When Ag5AlS4 [I-4] is calculated with HSE06, the calculated electronic band gap is 1.5 eV.
When BeMgTe2 [I-42d] is calculated with DD-RSH-CAM with spin-orbit coupling, the calculated electronic band gap is 3.0 eV.
When Ti8YSr11O28 [Cm] is calculated with r²SCAN+rVV10, the calculated electronic band gap is 0.0 eV.
When Li3VS4 [I-42m] is calculated with HSE06, the calculated electronic band gap is 2.6 eV.